4-formula-unit perovskite SrTiO3 cell containing 1 Mg and 1 W in place of Ti atoms, lowest arrangement found, stress-free, space group P-1, pseudocubic axes a ≤ b ≤ c, single domain at 0 K and fixed strain / DFT-PBEsol (remark: the same calculation in r2SCAN+rVV10 missed its lab check; functionals disagree over twofold along one direction; omits the quantum motion that keeps real SrTiO3 non-polar) / orientationally averaged static dielectric constant 231 / zero-frequency relative permittivity along a 288 / static permittivity εb 257 / c-axis static κ 149
amorphous In-Ga-Zn oxide (In:Ga:Zn = 5:1:3), O atom (bonded to 2 In and 2 Zn; to 3 In and 1 Zn without the defect; 2.74 Å from the defect) at interstitial H (charge -1; as a hydroxyl; nearest metals Zn at 2.7 Å, In at 2.8 Å, In at 2.8 Å, In at 2.8 Å and Zn at 2.9 Å) / HSE06 on r²SCAN geometries (remark: such values missed their lab check; a learned potential made the glass; it may ionize in a larger cell; metals trap two of the electrons, and in HSE06 such forms are almost never as stable as charge +1; includes a lasting rearrangement of the glass; the sign means little, as η is near 1) / ¹⁷O NMR quadrupolar coupling parameter C_Q -1.87 MHz
transition state of the gas-phase ligand exchange Ti(N(CH3)2)4 + SiH2Cl2 → Ti(N(CH3)2)3Cl + SiH2ClN(CH3)2, S = 0 pathway / ωB97X-D3(BJ) / modulus of the imaginary frequency ω‡ 44 cm⁻¹ / Hirshfeld charge of the first reactant fragment 0.40 e
amorphous form of InGaZnO4, O atom (bonded to 1 In, 1 Ga and 2 Zn; to 1 Ga and 2 Zn without the defect; 3.64 Å from the defect) at an O vacancy holding one H (charge -1; as H on metal; the missing O was bonded to 3 In and 1 Zn; nearest metals Zn at 1.7 Å, In at 2.0 Å, In at 2.3 Å, In at 2.3 Å and Zn at 3.0 Å) / LAK on r²SCAN geometries (remark: such values missed their lab check; a learned potential made the glass; it may ionize in a larger cell; metals trap two of the electrons, and in HSE06 such forms are almost never as stable as charge +1; the sign means little, as η is near 1) / ¹⁷O NMR quadrupolar coupling parameter C_Q 1.35 MHz